[HSEsol] ordered Mg0.75Cd0.25Te [P-43m]: static ε_r = 7.8